DFT results

PdBO2 in R-3m was studied in r2SCAN meta-GGA, where its density ρ equals 7.46 g/cc, its formation energy with respect to competing phases equals 722 meV atom⁻¹, its cohesive energy of the solid equals 5.02 eV atom⁻¹ and its density of states at the Fermi energy equals 0.11 per eV per atom.